Calculated properties

1. lead magnesium chloride (PbMg₂Cl₆) in P-31m: DFT (r2SCAN) clamped-ion dielectric permittivity ε(∞) 3.29, lowest zone-center optical phonon frequency 49 1/cm, highest zone-centre vibrational frequency including the LO shift 360 1/cm
2. beta-MgSO₄: DFT (r2SCAN) clamped-ion dielectric permittivity ε(∞) 2.47, lowest zone-center optical phonon frequency 87 1/cm, highest zone-centre vibrational frequency including the LO shift 1290 1/cm
3. Mg₃BO₅H₂F in P2₁/m: DFT (r2SCAN) clamped-ion dielectric permittivity ε(∞) 2.50